Simulation summary

r²SCAN run on Ba₄Ag₃Cu in Pmm2, orthorhombic, Cᵢ⁰ center, 32-site supercell finished: density of states within about 0.4 eV of the Fermi level = 0.689 states/eV per atom
WC run on Ni3Al in Pmmn, (100) surface, 8.1 Å film finished: density of states within about 0.2 eV of the Fermi level = 1.362 states/eV per atom
HISS run on (11-20) MgCdZnSe₃ surface in P3m1, trigonal, 10.4 Å thin film finished: ionization potential = 6.69 eV
r²SCAN run on zirconium monophosphide in R3m, rhombohedral, As_P center (site 2 of 2), 1/14 substitution finished: lattice constant a = 3.687 Å, lattice constant c = 19.21 Å, mean distance from the doped site to its 6 nearest neighbours = 2.654 Å, change in volume per atom = 0.747 %
r²SCAN run on (001) manganese disilicide surface in I4/mmm, tetragonal, 14.6 Å thin film finished: density of states within about 0.2 eV of the Fermi level = 0.362 states/eV per atom, spin polarisation near the Fermi level = -26.95 %, largest spin moment on one atom = 2.386 μB
HSEsol run on ZrGe2O6 in P-31m finished: calculated smallest direct gap = 5.458 eV, hole mass (harmonic mean over directions) = 1.776 m_e
HISS run on (11-20) strontium metatantalate surface in P-31m, trigonal, 10.6 Å thin film finished: calculated smallest direct gap = 6.690 eV [experimental value: bulk SrTa2O6 (orthorhombic, Pnma): band gap = 4.4 eV]
SevenNet-0 (machine-learned potential) run on Hf₆Co₄SiGe₅ in Cm, monoclinic finished: bulk modulus = 165 GPa
GGA-PBEsol run on (11-20) Rh₂Sn₃ surface in P6₃/mmc, hexagonal, 4.2 Å thin film finished: work function = 4.49 eV
r²SCAN+rVV10 run on Pb5Se2Te3 in R-3m, (11-20) surface, 4.5 Å film finished: ionization potential = 4.88 eV
GGA-PBEsol run on (11-20) Mg₂Cd₃SeTe₄ surface in R3m, rhombohedral, 6.8 Å thin film finished: ionization potential = 5.49 eV
GGA-PBEsol run on Ba₂Zn₄Ga₃Ge in C222, orthorhombic, Al_Ga center (5-fold site), 1/9 substitution finished: density of states within about 0.4 eV of the Fermi level = 0.449 states/eV per atom
SOGGA run on Ba2CuSn3 in Fmmm finished: density of states within about 0.4 eV of the Fermi level = 0.425 states/eV per atom
MS1 run on cadmium silicon phosphide chalcopyrite finished: volume = 21.3 Å³ per atom
r²SCAN run on Ta₅C₂N₃ in P-6m2, hexagonal, Nᵢ⁰ center, 40-site supercell finished: largest shift of a host atom = 1.953 Å
rMS-RPBEl run on MnRuNiAl in F-43m, cubic finished: density of states within about 0.4 eV of the Fermi level = 0.596 states/eV per atom, spin polarisation near the Fermi level = 81.08 %, largest spin moment on one atom = 3.318 μB
HSE06 run on Hf₂N₂Se in Immm, orthorhombic finished: volume = 17.5 Å³ per atom
r²SCAN+D3(BJ)+SOC run on TiV₂Sn in P4₂/mmc, tetragonal finished: density of states within about 0.4 eV of the Fermi level = 1.334 states/eV per atom
r²SCAN run on Ba₂Mg₄Sn₃Sb in P-4m2, tetragonal, Bi_Sb center, 1/4 substitution finished: lattice constant a = 4.990 Å, lattice constant c = 11.89 Å, mean distance from the doped site to its 4 nearest neighbours = 2.982 Å, change in volume per atom = 0.432 %
GGA-PBEsol run on Mn₃Pt₁₂Ga in P4/mmm, tetragonal finished: bulk modulus = 250 GPa
GGA-PBEsol run on Fe8NiGa3 in P1, close pair finished: density of states within about 0.4 eV of the Fermi level = 0.818 states/eV per atom, spin polarisation near the Fermi level = -19.54 %, net spin moment of the cell = 35.38 μB, largest spin moment on one atom = 2.335 μB
HSE06 run on LaVNiP2 in I-4m2, Ca substituting for La, 1 in 5 finished: substitution energy = 1.02 eV
r²SCAN run on cotunnite hafnium oxide in Pnma, orthorhombic, Sr_Hf center, 1/16 substitution (remark: doubtful) finished: substitution energy = 7.52 eV
r²SCAN run on (100) Fe₈Co₂Si surface in C2/m, monoclinic, 13.7 Å thin film finished: work function = 4.36 eV